First-principles data

## ZnIn2SnO6 in No. 73
DFT-r2SCAN results
formation energy per atom: -1.78 eV atom⁻¹

## B33 TiNi in Cmcm
DFT-r2SCAN results
formation energy per atom: -0.40 eV atom⁻¹
experiment: TiNi (phase not stated): formation enthalpy = -15.9 kcal/mol (298 K)

## Y2GaGe6 in C2/m, no spin
DFT-r2SCAN results
formation energy per atom: -0.40 eV atom⁻¹

## Mg2CrIr5B2 in No. 127
DFT-r2SCAN results
formation energy per atom: -0.47 eV atom⁻¹